Calculated properties

## Cu$_{4}$AuSb [F$\bar{4}$3m, No. 216], 121Sb Mössbauer spectrum
r²SCAN results
Sb IS vs. InSb: -1.84 mm/s
quadrupolar coupling constant at the Sb nucleus: 0.00 mm/s